Simulation summary

compound; symmetry; case; theory; result
Hg₃ZrTe₂Br₆; P2₁/c, No. 14; -; r2SCAN+rVV10; computed Kane parameter Ep for the transition across the lowest direct bandgap 0.00 eV
Li₂Ba₃CuAs₃; P6̄m2, No. 187; gap: HSE06, wavelength: 589, thickness: 500; GGA-PBE; computed Kane parameter Ep for the transition across the lowest direct bandgap 3.69 eV
Zn2SiO4; I-42d; gap: HSE06, wavelength: 589, thickness: 500; r²SCAN; computed Kane parameter Ep for the transition across the lowest direct bandgap 0.00 eV
Rb₃TaO₄; Pnma, No. 62; gap: HSE06, wavelength: 420, thickness: 500; r2SCAN+rVV10; computed Kane parameter Ep for the transition across the lowest direct bandgap 0.00 eV
LiSrP; Pnma, No. 62; gap: HSE06, wavelength: 589, thickness: 500; r2SCAN+rVV10; computed Kane parameter Ep for the transition across the lowest direct bandgap 0.00 eV
antimony monoiodide (SbI); C2/m, No. 12; -; r²SCAN; computed Kane parameter Ep for the transition across the lowest direct bandgap 1.39 eV
orthorhombic indium vanadate; -; -; r²SCAN; computed Kane parameter Ep for the transition across the lowest direct bandgap 0.00 eV
Ga₂SiAsSe₂; P3m1, No. 156; -; r2SCAN+rVV10; "computed Kane parameter Ep for the transition across the lowest direct bandgap 2.78 eV; computed optical absorption edge minus bandgap 1.13 eV"